Formula & Method & Shortest distance across [Å] & Interface dipole [eV] \\
\hline
Cmcm ScGe$_2$(010)/Fm$\bar{3}$m NaCl(100) interface & r2SCAN+rVV10 & 2.70 & 1.47 \\
Pm$\bar{3}$n Nb$_3$Sn(111)/P$\bar{3}$m1 SrMg$_2$Sb$_2$(0001) interface & r2SCAN+rVV10 & 2.81 & 0.43 \\
Pm$\bar{3}$m LaMg(111)/P6$_3$/mmc MgMoN$_2$(0001) interface & r2SCAN+rVV10 & 2.08 & 0.31 \\
P6$_3$/mmc Cr$_2$AlC(0001)/I$\bar{4}$2d CuGaTe$_2$(110) interface & r2SCAN+rVV10 & 2.38 & 0.51 \\